Calculations on a surface Zr atom (bonded to 6 O, and to F of the adsorbate; 1.1 Å below the adsorbate-free surface's top heavy atom) beside intact adsorbed CHF3 on clean monoclinic ZrO2(-111) slab (θ = 0.75 nm⁻²) with r²SCAN on r²SCAN+rVV10 geometries yield a Zr Bader charge (ground state) of 2.65 e and a Bader atomic charge q(Zr) in the core-hole final state, hole charge counted of 2.69 e.